Calculated properties

Formula, Symmetry, Theory, Remark, Electronic density of states near the Fermi level (within about 0.2 eV) [states/eV per atom]
Mg3Au2Zn, "Cmmm, no. 65", HSE06 hybrid DFT, -, 0.251
SnSe (tin monoselenide), "P3m1, no. 156", rVV10, doubtful: it relaxed to a cell whose proportions differ from the given one's by over 8%, 0.070